DFT results

Within ωB97M-V//r²SCAN+rVV10, the etch step (*Si)2(*SiH)SiF + HF(g) → (*Si)2SiF2 + *SiH2 (HF breaking the Si-Si dimer bond; biaxially strained by -2%) on Si(100)-(2×1) slab fully H-capped at the dimers, one H per dimer atom (cell area 1.14 nm²) (remark: r2SCAN+rVV10 missed its lab check on barriers) is found to have an activation barrier (from the adsorbed state) of 1.62 eV, a transition-state energy (relative to the separated reactants) of 1.25 eV and a reverse barrier of 2.81 eV.
An O atom (neighbours Zn at 2.01 Å (which has 4 O), In at 2.11 Å (5 O), In at 2.20 Å (5 O), In at 2.32 Å (4 O); 3.29 Å from the defect) at an O vacancy (charge 0; the missing O was bonded to 3 In; nearest metals In at 1.4 Å, In at 2.1 Å, In at 2.4 Å, In at 3.3 Å and In at 3.3 Å) in amorphous indium zinc oxide with an atomic In:Zn ratio of 2:1 was studied in r2SCAN meta-GGA (remark: such values missed their lab check; a learned potential made the glass; the sign means little, as η is near 1), where its quadrupole coupling C_Q of ¹⁷O equals 1.51 MHz and its field-gradient asymmetry η equals 0.91.